First-principles data

TaNbRu5Co in P4/mmm
functional: DFT-PBEsol
electronic density of states near the Fermi level (within about 0.4 eV): 1.104 states/eV per atom

Zr2Ti2CrN5 in I4/mmm
functional: DFT-PBEsol
net spin moment: 0.25 μ_B/atom